At the DFT-r2SCAN level, YMoB3 (P21/m) shows a mass per unit volume of 6.27 g/cm^3, a formation energy ΔEcp relative to the most competing phases of -39 meV per atom, a cohesive energy of the solid of 6.31 eV/atom and a DOS at EF of 0.20 per eV per atom. At the DFT-r2SCAN level, AuPt2 (P-3m1, trigonal) shows a magnetic moment per atom of 0.00 Bohr magnetons per atom. At the band alignment in G0W0 (on r2SCAN's bands) level, the (1-10) facet of Ca3La2O12Sb2Sr (P1, triclinic) (remark: from the mean of two faces 0.4 eV apart; a learned potential puts a cut that couldn't be used 0.18 J/m² lower) shows an E_vac − E_VBM at the G0W0 level of 6.63 eV, a G0W0 electron affinity of -0.04 eV, an E_CBM − E(H⁺/H₂) at pH 7 (G0W0, vacuum energy scale) of 4.06 eV, an OER overpotential χ(O₂) supplied by the G₀W₀ valence band edge at pH 7 of 1.37 eV and a G₀W₀ minimum band-edge margin for overall water splitting at neutral pH on the lowest-energy surface of 1.37 eV. At the DFT-r2SCAN level, BaNi2Al5 (Immm) shows a computed VBM–CBM gap of 0.00 eV. According to DFT-r2SCAN, the (30-1) surface of Sc5Co2 (C2/c) (no spin) has a vacuum work function of 3.12 eV. At the DFT-r2SCAN level, the (131) facet of O6Sc5 (C2/m, monoclinic) (remark: on (131), next to Sc) shows a dissociation barrier of adsorbed H2 (r2SCAN) of 0.02 eV, a r2SCAN energy of H2 fragments coadsorbed on neighboring sites of -1.32 eV and an ETS(H2 dissociation, r²SCAN) of -0.08 eV. According to r2SCAN+U, scaled to measurement, K2NiF4-type Rb2MgF4 (I4/mmm) has a Mn²⁺ luminescence energy from r2SCAN+U of 2.10 eV. According to r2SCAN for the defects, against the other code's G0W0 band edges, BiO6SbSr (P312, trigonal) has a p-type Fermi-level pinning energy relative to the G₀W₀ valence band maximum of 2.06 eV and an n-type Fermi-level limit below the G₀W₀ conduction band edge of -0.67 eV. At the r2SCAN+rVV10 level, Zr10Sn3Sb3 (P-62m) shows a mean atomic volume of 22.4 Å³/atom. At the DFT-r2SCAN level, GeO5SrTi (P21/c, monoclinic) shows an elongation of the equilibrium crystal habit of 1, a flatness of the crystal's equilibrium form of 1.76, a percentage of total facet area from the dominant form in the equilibrium morphology of 31 %, a ⟨γ⟩_Wulff of 0.92 J m⁻², an energy of formation of a 5 nm nanocrystal of -2.757 eV/atom and a sphericity of the Wulff shape of 0.876. At the r2SCAN+rVV10 level, GeIn2S (I-42d, tetragonal) shows a mean atomic volume of 27.4 Å³/atom. At the DFT-r2SCAN level, Co6MnTi5 (Cmmm, orthorhombic) shows a mean atomic volume of 13.1 Å³/atom. At the r2SCAN+rVV10 level, AgUF6 (P42/mcm) (remark: the magnetic order is undecided) shows a magnetic moment per atom of 0.00 Bohr magnetons per atom. At the HSE06 with spin-orbit coupling level, sillenite-type Bi12GeO20 shows an offset of the lowest direct bandgap above the fundamental bandgap (HSE06 hybrid functional with spin–orbit interaction) of 0.26 eV and an Eg(HSE06) − Eg(HSE06+SOC) of 0.35 eV. According to DFT-r2SCAN, Ni8OP12Ti16 (Amm2, orthorhombic) (ISPIN = 1) has a mass per unit volume of 5.62 g/cm^3, a cohesive energy of the solid of 5.36 eV/atom and a DOS at EF of 0.481 per eV per atom. At the DFT-r2SCAN level, layered perovskite K2La2O10Ti3 shows an E_form of -3.32 eV/atom. According to DFT-r2SCAN, Ni2Pd (I41/amd, tetragonal) has a mean atomic volume of 12.2 Å³/atom. According to DFT-HSE06, Cd5S4Te (I-4m2, tetragonal) has a computed VBM–CBM gap of 1.38 eV. In the lab, CdS0.8Te0.2 (alloy, wurtzite, P63mc) shows an optical gap of 2.0 eV (film, direct allowed transition, optical transmission). At the the study of a defect in HSE06 (with r2SCAN+rVV10's lattice and size correction) level, O(N) in cyanogen (Pbca, orthorhombic) shows a HSE06 defect acceptor level above the VBM of 5.39 eV, a HSE06 ionization energy of the deepest defect level, measured from the nearer band edge of 2.82 eV and an EC − ED of the dopant (HSE06) of 3.26 eV. According to r2SCAN+rVV10, K2Cu5Te5 (Cmcm) has a bulk elastic modulus of 31 GPa. According to DFT-r2SCAN, the (14-50) surface of Mn4Co3 (R-3) has a surface energy per unit area of 2.35 J m⁻². According to DFT-r2SCAN, the (111) facet of B6Co20Ti3 (Fm-3m, cubic) (remark: on the TiB3 side of (111), with the saddle 0.70 eV below the gas) has a H2O dissociation barrier starting from the gas-phase molecule at the r2SCAN level of 0.00 eV. According to G0W0@r2SCAN, AlH5Mg (C2221, orthorhombic) has a computed Eg^QP (G₀W₀) of 5.74 eV. At the DFT-r2SCAN level, the (310) surface of Ta2Ni7 (C2/m) (no spin) shows a vacuum work function of 4.90 eV. At the DFT-r2SCAN level, sodium lanthanum titanate (R3, rhombohedral) shows a mean atomic volume of 11.6 Å³/atom. At the DFT-HSE06 level, BiSnO2Br (Cmcm) shows a computed VBM–CBM gap of 1.79 eV. According to DFT-r2SCAN, the (011) surface of Ti3RhN (Cmcm) has a vacuum work function of 3.88 eV. At the DFT-r2SCAN level, Cu2ZnSnTe3Se (P1) shows a bulk elastic modulus of 54 GPa. At the r2SCAN with spin-orbit coupling level, CdIn4Sb4Se (R3m, rhombohedral) shows an E_inv (r2SCAN, negative for inverted bands) of -0.01 eV. At the DFT-r2SCAN level, a neutral O vacancy in Ba4Nb2O9 (P63/m) shows a change in total supercell magnetisation on introducing a vacancy of 0.00 μ_B. At the DFT-r2SCAN level, the (101) facet of Ga3NiY (Pnma, orthorhombic) (slab: large) shows a r2SCAN-calculated oxygen adsorption energy ΔE_O of -2.13 eV. According to RPBE, the (102) facet of Al6IrPr (P4/mmm, tetragonal) has a C adsorption energy (RPBE) of 2.478 eV, a ΔE_ads(CH3) at the RPBE level of 0.28 eV and a RPBE-calculated ΔE_ads(C) − ΔE_ads(CH3) of 2.20 eV.